DFT results

formula  system  method  remark  result
W_Nb in Nb(110) (site depth 4.6 Å)  -  rev-vdW-DF2  -  height of W above the clean surface's top atoms -4.60 Å; displacement of W from the lattice site 0.02 Å; distance from W to the nearest Nb 2.80 Å; Bader charge of W -0.79 e; largest displacement of a host atom 0.06 Å
single W-for-Si substitution 3.5 Å beneath the terminating Ni layer of δ-Ni₂Si(100)  axes b < a < c  rev-vdW-DF2  metastable, as a structure with a displaced host atom lies lower  height of W above the clean surface's top atoms -3.71 Å; displacement of W from the lattice site 0.20 Å; distance from W to the nearest Ni 2.42 Å; Bader charge of W 0.75 e; largest displacement of a host atom 0.33 Å
one W atom replacing one Si atom 3.2 Å under the Si-terminated (110) face of Mo₃Si  -  rev-vdW-DF2  -  height of W above the clean surface's top atoms -3.16 Å; displacement of W from the lattice site 0.07 Å; distance from W to the nearest Mo 2.68 Å; Bader charge of W -0.11 e; largest displacement of a host atom 0.09 Å
W in place of one Rh atom 2.3 Å below the Al/Rh-terminated RhAl(110) surface  -  rev-vdW-DF2  -  height of W above the clean surface's top atoms -1.93 Å; displacement of W from the lattice site 0.33 Å; distance from W to the nearest Rh 2.64 Å; distance from W to the nearest Al 2.67 Å; Bader charge of W -0.83 e; largest displacement of a host atom 0.30 Å
one W atom replacing one Si atom 4.5 Å under the Si-terminated (111) face of CoSi₂  -  rev-vdW-DF2  -  height of W above the clean surface's top atoms -4.49 Å; displacement of W from the lattice site 0.05 Å; distance from W to the nearest Co 2.33 Å; distance from W to the nearest Si 2.69 Å; Bader charge of W 0.73 e; largest displacement of a host atom 0.15 Å
W_Ru in Ru(0001) (site depth 2.1 Å)  -  rev-vdW-DF2  -  height of W above the clean surface's top atoms -2.01 Å; displacement of W from the lattice site 0.04 Å; distance from W to the nearest Ru 2.58 Å; Bader charge of W 0.89 e; largest displacement of a host atom 0.04 Å
W substituting for one Ni atom at a depth of 1.7 Å in Ni/Si-terminated NiSi(111)  axes b < a < c  rev-vdW-DF2  -  height of W above the clean surface's top atoms -1.54 Å; displacement of W from the lattice site 0.19 Å; distance from W to the nearest Si 2.42 Å; distance from W to the nearest Ni 2.67 Å; Bader charge of W -0.01 e; largest displacement of a host atom 0.32 Å
W_Ir defect 0.6 Å beneath the Si-terminated (011) surface of IrSi  axes b < a < c  rev-vdW-DF2  -  height of W above the clean surface's top atoms -0.27 Å; displacement of W from the lattice site 0.35 Å; distance from W to the nearest Si 2.42 Å; distance from W to the nearest Ir 2.55 Å; Bader charge of W 0.39 e; largest displacement of a host atom 0.36 Å
W in place of one Ti atom in the top plane of the Ti(0001) surface  -  rev-vdW-DF2  magnetic, but relaxed without spin  height of W above the clean surface's top atoms -0.44 Å; displacement of W from the lattice site 0.44 Å; distance from W to the nearest Ti 2.56 Å; Bader charge of W -1.88 e; largest displacement of a host atom 0.16 Å
one W-for-Si substitution 4.4 Å deep in tetragonal MoSi₂(112) with Si termination  -  rev-vdW-DF2  -  height of W above the clean surface's top atoms -3.76 Å; displacement of W from the lattice site 0.60 Å; distance from W to the nearest Mo 2.49 Å; distance from W to the nearest Si 2.64 Å; Bader charge of W 0.26 e; largest displacement of a host atom 0.48 Å
W in place of one Si atom 1.9 Å below the Si-terminated PtSi(011) surface  axes b < a < c  rev-vdW-DF2  -  height of W above the clean surface's top atoms -1.96 Å; displacement of W from the lattice site 0.69 Å; distance from W to the nearest Si 2.42 Å; distance from W to the nearest Pt 2.59 Å; Bader charge of W 0.76 e; largest displacement of a host atom 1.13 Å
W in place of one Nb atom 3.3 Å below the Si-terminated NbSi2(10-12) surface  -  rev-vdW-DF2  -  height of W above the clean surface's top atoms -3.32 Å; displacement of W from the lattice site 0.04 Å; distance from W to the nearest Si 2.57 Å; Bader charge of W 0.16 e; largest displacement of a host atom 0.08 Å
W in place of one Al atom in the top plane of the Al-terminated RuAl(100) surface  -  rev-vdW-DF2  -  height of W above the clean surface's top atoms 0.00 Å; displacement of W from the lattice site 0.00 Å; distance from W to the nearest Ru 2.45 Å; distance from W to the nearest Al 2.88 Å; Bader charge of W 0.34 e; largest displacement of a host atom 0.08 Å
W in place of one Ti atom 4.0 Å below the Al-terminated Al3Ti(110) surface  -  rev-vdW-DF2  -  height of W above the clean surface's top atoms -4.05 Å; displacement of W from the lattice site 0.02 Å; distance from W to the nearest Al 2.68 Å; Bader charge of W -2.37 e; largest displacement of a host atom 0.09 Å
one tungsten atom incorporated in MnP-type RhSi at the rhodium lattice site 0.8 Å below the (011) surface terminated by silicon  axes b < a < c  rev-vdW-DF2  -  height of W above the clean surface's top atoms -0.78 Å; displacement of W from the lattice site 0.06 Å; distance from W to the nearest Si 2.46 Å; distance from W to the nearest Rh 2.80 Å; Bader charge of W 0.30 e; largest displacement of a host atom 0.19 Å
W in place of one Ti atom 1.0 Å below the Si-terminated C54-TiSi2(111) surface  axes a < b < c  rev-vdW-DF2  the clean surface is partly reconstructed  height of W above the clean surface's top atoms -1.10 Å; displacement of W from the lattice site 0.13 Å; distance from W to the nearest Si 2.48 Å; Bader charge of W 0.01 e; largest displacement of a host atom 0.11 Å
W in place of one Sc atom 2.6 Å below the Sc-terminated ScSi(010) surface  axes c < a < b  rev-vdW-DF2  run without spin, though it may be magnetic  height of W above the clean surface's top atoms -2.54 Å; displacement of W from the lattice site 0.09 Å; distance from W to the nearest Si 2.67 Å; distance from W to the nearest Sc 3.07 Å; Bader charge of W 0.09 e; largest displacement of a host atom 0.14 Å
W substituting for one Rh atom 0.7 Å beneath the stepped Rh(211) surface  -  rev-vdW-DF2  -  height of W above the clean surface's top atoms -0.78 Å; displacement of W from the lattice site 0.08 Å; distance from W to the nearest Rh 2.57 Å; Bader charge of W 0.99 e; largest displacement of a host atom 0.05 Å